Computed values

Formula; Space group; System; Theory; Result; lab value
Hf2Ir2Co2InAl; P-4m2; -; DFT-PBEsol; "lattice constant a 4.394 Å; lattice constant c 6.275 Å; density 13.72 g/cm³; mean distance to the nearest neighbour 2.678 Å"; -
VSn2S4Se2; Cm, No. 8; spins ferromagnetic; rVV10; "lattice constant a 13.65 Å; lattice constant b 3.675 Å; lattice constant c 8.699 Å; density 4.488 g/cm³; mean distance to the nearest neighbour 2.519 Å; β of the conventional cell 103.0 °"; -
CrSnS2; R-3m, No. 166; spins parallel; DFT-PBEsol; "lattice constant a 3.403 Å; lattice constant c 24.17 Å; density 4.825 g/cm³; mean distance to the nearest neighbour 2.446 Å"; -
Sr4Zr3O10; I4/mmm, No. 139; +1% uniaxial strain along [110]; DFT (r2SCAN); "lattice constant a 4.158 Å; lattice constant c 29.23 Å; density 5.154 g/cm³; mean distance to the nearest neighbour 2.213 Å; shortest distance from Zr to its first shell of neighbours 2.073 Å; longest distance from Zr to its first shell of neighbours 2.101 Å"; -
Ba2UCuO6; I4/m, No. 87; -; DFT-PBEsol; "lattice constant a 5.697 Å; lattice constant c 8.963 Å; density 7.674 g/cm³; mean distance to the nearest neighbour 2.161 Å"; -
UFeGa; P-62m; -; DFT-PBEsol; "lattice constant a 6.433 Å; lattice constant c 3.916 Å; density 12.91 g/cm³; mean distance to the nearest neighbour 2.568 Å; shortest distance from Fe to its first shell of neighbours 2.479 Å; longest distance from Fe to its first shell of neighbours 2.743 Å"; a = 6.731 Å (Fe2P type)
Ti8CoIr; P21/m, No. 11; -; DFT (r2SCAN); "lattice constant a 7.147 Å; lattice constant b 3.066 Å; lattice constant c 14.30 Å; density 6.718 g/cm³; mean distance to the nearest neighbour 2.617 Å; β of the conventional cell 90.09 °"; -
Ti3CrCN; Amm2, No. 38; spins parallel; DFT-PBEsol; "lattice constant a 2.987 Å; lattice constant b 6.992 Å; lattice constant c 6.668 Å; density 5.286 g/cm³; mean distance to the nearest neighbour 1.995 Å"; -